Calculated properties

Formula, Symmetry, System, Theory, Remark, Result
zinc-blende GaP, F4̄3m, "Nb_Ga defect, charge +1, spin 1/2, about D2d symmetry, nucleus: Nb with 4 P at 2.42 Å, part of the defect and with the most spin", r2SCAN on HSE06 geometries, "transition-metal guests' couplings missed their lab check; the orbital term is left out, and may be large; in a test radical the isotropic part was over 25% off the all-electron value", axial part (A∥ − A_iso)/2 of the niobium-93 hyperfine tensor -55.2 MHz
polar o-HfO₂ with 6.25% of the cations replaced by Lu and 1.56% of the O sites left vacant as compensation, -, "in-plane cell vectors of the polar phase's (111) plane scaled by 0% biaxial strain, own orientation of lowest energy, one special quasi-random Hf₃₀Lu₂O₆₃ cell", HSE06 on r2SCAN+rVV10 geometries, not checked against measurements, calculated energy gap (counting any defect levels) 4.96 eV
gaseous SiF(OH), -, name: fluoro(hydroxo)silicon, binary-encounter-Bethe (BEB) theory on Hartree-Fock orbitals with an ωB97M-V threshold, this method missed its lab check, maximum total ionisation cross section by electron impact 5.35 Å²
unsupported (100) nanosheet comprising 6 cationic layers of antipolar Pbca-Hf₀.₅Zr₀.₅O₂, -, "indices based on a 10.0 × 5.2 × 5.1 Å unit cell, layered Hf/Zr ordering, 2 adsorbed NH₃ per face, 27 Å² surface cell", HSE06 on r2SCAN+rVV10 geometries, this method missed its lab check; sensitive to the arrangement of H; the k-mesh can miss a band edge, ionization energy (IE) from the bulk VBM to the mean vacuum level of the two faces 5.30 eV
W, Im-3m, "kink in the step along [1-11] on the (110) surface, unreconstructed, from the vicinal (15 10 -3) surface with kinks 10.0 Å apart and terraces 8.8 Å wide, for the W atom with 11 neighbours within 3.28 Å", DFT (PBEsol), -, outward displacement from the bulk position normal to the vicinal surface 0.00 angstrom; mean signed deviation of bond lengths from their bulk values -0.5 %; centre of the occupied d band (ε_d − E_F) -2.42 eV
monolayer H-terminated Si(111) (one H per top Si atom) after uptake of a further 3.5 H atoms per nm², -, "removal of one surface atom as SiH3(g), surface unit cell of 1.15 nm²", r2SCAN+rVV10, "not checked against measurements; a rebuilt layer, which a real surface needn't reach; an upper bound", "ΔE_removal at the most favorable site found, with any ligands drawn from the surface 3.01 eV"
the aqueous cleavage of the Si-O bond of Si(CH3)(OH)2-OSiH3 (a cluster model of a low-k organosilicate) by HF2⁻, -, "2 further explicit waters, etchant at 1 mol/L, associative path", LC-ωPBE-D3(BJ)/SMD//B3LYP-D4, this method missed its lab check, "ΔG of the reactant complex vs. separated reactants (25 °C) 15.6 kJ/mol; free energy of the Si–F bond-forming transition state TS1 relative to the isolated reactants at 25 °C 61.9 kJ/mol; G_rel of the intermediate (adduct, 25 °C, separated reactants as reference) 49.5 kJ/mol; ΔG_TS2 (Si-O breaking + H transfer, T = 25 °C, relative to the free reactants) 57.9 kJ/mol; relative Gibbs energy of the post-reaction complex (25 °C, separated reactants as zero) 15.0 kJ/mol"
α-quartz GeO₂, -, "Mg_Ge defect, charge -1, spin 1/2, about C2 symmetry, nucleus: Ge with 4 O at 1.74 to 1.76 Å, 1.74 Å from the atom with the most spin, mean of 2 alike", r2SCAN on HSE06 geometries, -, nuclear quadrupole coupling constant C_Q of ⁷³Ge 19.8 MHz; ∫(ρ↑ − ρ↓) dV over the atom's Voronoi cell -0.005 electrons